Calculated properties

We ran r²SCAN on Ca4MgZnIn2 (R-3m) and found that its mean Ca Bader volume is 16.0 Å^3, its mean Mg Bader volume is 25.2 Å^3, its mean Zn Bader volume is 34.3 Å^3 and its mean In Bader volume is 49.1 Å^3.
When monoclinic Sr2Pd6In (No. 12) is calculated with r²SCAN, the mean Sr Bader volume is 18.0 Å^3, the mean Pd Bader volume is 21.1 Å^3 and the mean In Bader volume is 19.3 Å^3.
When BaSr2MgSi2O8 (P-3m1) is calculated with r²SCAN, the mean Ba Bader volume is 22.9 Å^3, the mean Sr Bader volume is 15.8 Å^3, the mean Mg Bader volume is 4.5 Å^3, the mean Si Bader volume is 2.8 Å^3 and the mean O Bader volume is 14.9 Å^3.
We ran r²SCAN on orthorhombic CoNiZn2 (No. 65) and found that its mean Co Bader volume is 12.1 Å^3, its mean Ni Bader volume is 12.0 Å^3 and its mean Zn Bader volume is 11.5 Å^3.
When orthorhombic CrV16O41 (No. 25) is calculated with r2SCAN+U+rVV10, the mean Cr Bader volume is 6.8 Å^3, the mean V Bader volume is 6.9 Å^3 and the mean O Bader volume is 14.1 Å^3.
We ran r²SCAN on tetragonal Ta2Fe (No. 139) and found that its mean Ta Bader volume is 16.5 Å^3 and its mean Fe Bader volume is 14.4 Å^3.
We ran r²SCAN on triclinic lithium lanthanum tungstate (No. 2) and found that its mean Li Bader volume is 3.6 Å^3, its mean La Bader volume is 18.0 Å^3, its mean W Bader volume is 9.1 Å^3 and its mean O Bader volume is 15.1 Å^3.
When orthorhombic LiPbUS4 (No. 74) is calculated with r²SCAN, the mean Li Bader volume is 4.0 Å^3, the mean Pb Bader volume is 24.2 Å^3, the mean U Bader volume is 18.9 Å^3 and the mean S Bader volume is 30.9 Å^3.
When monoclinic LaNi3PdGa (No. 10) is calculated with r²SCAN, the mean La Bader volume is 20.0 Å^3, the mean Ni Bader volume is 13.3 Å^3, the mean Pd Bader volume is 19.3 Å^3 and the mean Ga Bader volume is 13.8 Å^3.
When tetragonal C3H2O4 (No. 92) is calculated with r2SCAN+rVV10, the mean C Bader volume is 5.1 Å^3, the mean H Bader volume is 5.9 Å^3 and the mean O Bader volume is 16.5 Å^3.
When monoclinic Rh3PtGa (No. 15) is calculated with r²SCAN, the mean Rh Bader volume is 14.4 Å^3, the mean Pt Bader volume is 16.4 Å^3 and the mean Ga Bader volume is 10.8 Å^3.
We ran r²SCAN on scheelite lutetium phosphate and found that its mean Lu Bader volume is 11.4 Å^3, its mean P Bader volume is 2.6 Å^3 and its mean O Bader volume is 12.1 Å^3.